compound; symmetry; case; method; remark; result
lautite (CuAsS); -; (001)-oriented surface, 8.0 Å film; LDA; doubtful: it includes the strain energy of another functional's geometry; E_surf 1.25 J m⁻²
ordered Mg0.5Zn0.5Se; P3m1, no. 156; -; PBE; -; "lowest zone-center optical phonon frequency (negative if imaginary) 51.75 cm⁻¹; mean high-frequency relative permittivity 5.867"
rutile-type manganous fluoride; -; Bi_Mn, 1 in 8; PBEsol; -; maximum local spin moment 4.138 Bohr magnetons
ordered PbSe0.5Te0.5; P4mm, no. 99; neutral Va_Pb (next to 2 Se and 4 Te), 32-atom cell, from the pure elements; PBEsol; -; formation energy E_f 2.10 eV
LiAuTe4(010) slab; P2/c, no. 13; 8.8 Å film; PBEsol; -; IP 4.29 eV
indium metal (In); Im-3m, no. 229; (001)-oriented surface, 7.6 Å film; r2SCAN; doubtful; DOS near E_F (about ±0.2 eV) 0.383 states/eV per atom
Ni2Co2Fe(110) slab; I4/mmm, no. 139; 7.0 Å film; PBE; -; magnetic moment per atom 1.52 Bohr magnetons per atom
GaAl5Sb2As4; P3m1, no. 156; -; PET-OMAD-S (machine-learned potential); -; "G_H 32.67 GPa; Hill-averaged Young's modulus 82.92 GPa; elastic stiffness c11 106.8 GPa; elastic stiffness c12 37.34 GPa; elastic stiffness c13 32.22 GPa; elastic stiffness c33 121.6 GPa"
orthorhombic copper diselenide(010) slab; -; 12.2 Å film; r2SCAN; doubtful: it includes the strain energy of another functional's geometry; E_surf 0.20 J m⁻²
MoTaN2; P-3m1, no. 164; -; PET-OMAD-S (machine-learned potential); -; ΔH_f -0.86 eV/atom
AlGaInBSb4; Cm, no. 8; Si_Ga, 1 in 4; r2SCAN; -; "cell length a 15.92 Å; b lattice parameter 4.248 Å; lattice constant c 7.398 Å; ⟨d⟩ from the doped site to its 4 NNs 2.664 Å; volumetric strain based on volume per atom 0.062 %"
Al2B2Sb3P; Fmm2, no. 42; -; LDA; doubtful: it includes the strain energy of another functional's geometry; excess enthalpy over a mechanical mixture of P-4m2 AlBSb2 and P-4m2 AlBP2 30.11 meV per atom
ordered Zr0.25Ti0.75O2; C222, no. 21; N_O (site 2 of 3), 1 in 24; PBE; -; "total spin moment per cell 1 Bohr magnetons; maximum local spin moment 0.543 Bohr magnetons"
antifluorite dipotassium monoxide; -; neutral Va_K, 48-atom cell; PBE; -; "total spin moment per cell 0.999 Bohr magnetons; maximum local spin moment 0.089 Bohr magnetons"
ordered Hf0.5Zr0.5C(11-20) slab; R-3m, no. 166; 6.6 Å film; PBEsol; doubtful; DOS near E_F (about ±0.2 eV) 0.255 states/eV per atom
Al3Cu2Ag(100) slab; C2, no. 5; 4.5 Å film; PBEsol; -; "mean nearest-neighbour (NN) spacing 2.608 Å; film thickness (nucleus to nucleus) 2.629 Å; shortest interatomic contact 2.576 Å"